Computed values

compound; space group; method; formation energy from the elements [eV atom⁻¹]
InAl5; No. 123; r2SCAN meta-GGA; 0.09
BaSr2Au4; No. 71; r2SCAN meta-GGA; -0.83
TiCu9; No. 12; r2SCAN meta-GGA; -0.02
Rb2S2; No. 71; r2SCAN+rVV10; -1.09
Rb2Cr2TiSe6; C2/m; r2SCAN+rVV10; -1.19
Ba2Rh2Sn3; No. 12; r2SCAN meta-GGA; -0.63
Rh2GeSi; P21/m; r2SCAN meta-GGA; -0.70
Rb2Mg3HgF12; No. 166; r2SCAN meta-GGA; -2.86
CoSbSe; No. 198; r2SCAN meta-GGA; -0.27
Sr2FeTaO6; No. 14; r2SCAN+U; -3.02
CaInBi; No. 62; r2SCAN+rVV10; -0.60
CaNiSn3; No. 107; r2SCAN meta-GGA; -0.36
La2Pt4CuGe3; P-4m2; r2SCAN meta-GGA; -0.96
Ba4Pd3Zn; No. 25; r2SCAN meta-GGA; -0.49
Rb2Cu2PaTe4; C2/m; r2SCAN+rVV10; -0.89
Ni(NO3)2·4H2O; No. 2; r2SCAN+U+rVV10; -0.90
HgSiPH; No. 156; r2SCAN+rVV10; -0.03
C5H4ClN3O2; No. 62; r2SCAN+rVV10; -0.14
FeAm2SbO7; No. 74; r2SCAN+U; -2.52
Mg7Pd2Zn2; No. 12; r2SCAN meta-GGA; -0.35
K2CoPd2O6; No. 12; r2SCAN+U; -1.15
Ba4PdSn; No. 15; r2SCAN meta-GGA; -0.52
Mg3ZrCo8; No. 156; r2SCAN meta-GGA; -0.07
C7H8KNO3; P21/c; r2SCAN+rVV10; -0.54
C5H6LiN3O3; No. 14; r2SCAN+rVV10; -0.58
LaCu(SO4)2; P-3m1; r2SCAN meta-GGA; -1.88
Ba12Au5O2; No. 12; r2SCAN meta-GGA; -0.95
Ti3RuSe6; No. 148; r2SCAN meta-GGA; -1.13
Fe3NiAs2; No. 26; r2SCAN meta-GGA; -0.02
Mg2Al2Se4S; No. 164; r2SCAN+rVV10; -1.24
Y2Ga2Ge; No. 12; r2SCAN meta-GGA; -0.76
BaCaMg2Ge2; No. 164; r2SCAN meta-GGA; -0.59